Computed values

Within rev-vdW-DF2, SiCl4 adsorbed on Ru/Si-terminated CsCl-type RuSi(110) precovered with 2.1 tmm per nm² (0.97 nm² cell, tmm: trimethylenemethane) is found to have a net Bader charge of the adsorbate of -0.06 e, a work-function difference between the surface with and without the adsorbate of -0.03 eV and a harmonic ν_max of the adsorbate of 587 1/cm.